DFT results

formula	space group	method	result
CsAuS3	C2/c	r²SCAN+rVV10	magnetic moment per atom 0.00 μB per atom
rhombohedral LaCuO<sub>3</sub>	-	DFT-PBE	E<sub>f</sub> -1.98 eV per atom
rhombohedral Ca<sub>2</sub>TeI<sub>2</sub>	R-3m	rev-vdW-DF2	magnetic moment per atom 0.00 μB per atom
hexagonal WRe<sub>3</sub>N	P6<sub>3</sub>mc	DFT-r2SCAN	E<sub>f</sub> -0.12 eV per atom